DFT results

[r2SCAN+SOC] tetragonal HfNi₂B₂ (I4/mmm, No. 139), Zr_Hf, 1/5 substitution: substitutional energy = 0.0 eV
[DFT-PBEsol] cubic MgCu₄In (F4̄3m, No. 216), Fe_Cu, 1/16 substitution: substitutional energy = 0.9 eV
[DFT-r2SCAN] Ru6CoCuAl8 (P4/mmm), Au substituting for Co, 1 in 4: substitutional energy = -0.4 eV
[DFT-PBEsol] WPd3Cu2 (P4/mmm), Co substituting for Cu, 1 in 8: substitutional energy = 0.7 eV
[DFT (LDA)] hexagonal Ru₂B₃ (P6₃/mmc, No. 194), Nb_Ru, 1/16 substitution (remark: doubtful: it includes the strain energy of another functional's geometry): substitutional energy = 0.4 eV
[r2SCAN+D3(BJ)] D022 tantalum trialuminide (I4/mmm, No. 139), Pt_Al (site 2 of 2), 1/27 substitution (remark: doubtful): substitutional energy = -0.8 eV
[r2SCAN+D4+SOC] orthorhombic La₂Au₄Ga₃Si (C222, No. 21), Cd_Au (site 1 of 3), 1/12 substitution (remark: doubtful: it includes the strain energy of another functional's geometry): substitutional energy = 0.5 eV
[DFT-r2SCAN] trigonal Sr₃Ga₃Si₂SbO₁₄ (P321, No. 150), Cd_Ga, 1/6 substitution: substitutional energy = 4.6 eV
[mBEEF] NaCl-type tin telluride, Ta_Sn, 1/16 substitution (remark: doubtful: it includes the strain energy of another functional's geometry): substitutional energy = 2.3 eV
[DFT (LDA)] Mg3TaIr4 (P4/mmm), Pt substituting for Ir, 1 in 16 (remark: doubtful: it includes the strain energy of another functional's geometry): substitutional energy = -0.6 eV
[PET-MAD-S 1.6 (machine-learned potential)] CuAl2-type dichromium boride, Ga_B, 1/8 substitution: substitutional energy = 3.0 eV
[vdW-DF-cx] monoclinic Li₂ScMnS₄ (P2/m, No. 10), Cd_Sc, 1/4 substitution (remark: doubtful: it includes the strain energy of another functional's geometry): substitutional energy = 4.5 eV
[DFT-PBEsol] chalcopyrite AgInS2 (I-42d), Zr substituting for Ag, 1 in 10: substitutional energy = 0.0 eV
[DFT (LDA)] hexagonal ordered In₀.₇₅Ga₀.₂₅Se (P6̄m2, No. 187), Sb_Se (site 1 of 4), 1/24 substitution (remark: doubtful: it includes the strain energy of another functional's geometry): substitutional energy = 1.4 eV
[SCAN+rVV10] monoclinic Ca₂Al₃Si₄ (P2₁, No. 4), La_Ca (site 1 of 2), 1/8 substitution (remark: doubtful: it includes the strain energy of another functional's geometry): substitutional energy = -0.6 eV
[GAM] rhombohedral aluminum carbide, Li_Al (site 2 of 2), 1/16 substitution: substitutional energy = 1.0 eV
[SCAN] tetragonal MgScNO (P4/mmm, No. 123), Cd_Sc, 1/8 substitution (remark: doubtful: it includes the strain energy of another functional's geometry): substitutional energy = 6.8 eV
[DFT-PBEsol] monoclinic Ga₅AlN₅As (Cm, No. 8), P_N (site 3 of 5), 1/15 substitution: substitutional energy = 1.6 eV
[r2SCAN+SOC] orthorhombic YRh₂Ga₂ (Cmme, No. 67), Al_Ga (4-fold site), 1/12 substitution (remark: doubtful: it includes the strain energy of another functional's geometry): substitutional energy = -0.3 eV
[DFT-HSE06] TiCoSi (P31m), W substituting for Si (next to 6 Co and 3 Ti), 1 in 9 (remark: doubtful: it includes the strain energy of another functional's geometry): substitutional energy = 3.7 eV
[MACE-MPA-0 (machine-learned potential)] orthorhombic Ca₂RhPdSn₄ (Amm2, No. 38), Cu_Rh, 1/4 substitution: substitutional energy = 1.2 eV
[DFT-PBEsol] triclinic ordered Sn₀.₄Ge₀.₂Si₀.₄ (P1, No. 1), Sb_Sn (site 2 of 4), 1/12 substitution (remark: doubtful): substitutional energy = 0.5 eV
[r2SCAN+SOC] hexagonal Sc₁₀Ga₃As₃ (P6̄2m, No. 189), Zn_Ga, 1/6 substitution (remark: doubtful: it includes the strain energy of another functional's geometry): substitutional energy = 1.1 eV
[r2SCAN+rVV10] tetragonal Zr₂Pd₂InSb (I4̄2d, No. 122), Cu_Pd, 1/8 substitution (remark: doubtful: it includes the strain energy of another functional's geometry): substitutional energy = 1.7 eV